Computed values

Crystal; Case; Theory; Remark; Isotropic ¹⁸¹Ta hyperfine coupling a [MHz]
monoclinic hafnium dioxide; Ta on the Hf site complexed with Sr on the Hf site, charge 0, spin 1/2, about C1 symmetry, nucleus: Ta with 7 O at 1.86 to 2.23 Å, part of the defect, 3.87 Å from the atom with the most spin; HSE06; "transition-metal guests' couplings missed their lab check; the PAW potential made test molecules' isotropic parts too large; the isotropic part lacks core polarization; in a test radical the isotropic part was over 25% off the all-electron value"; -0.35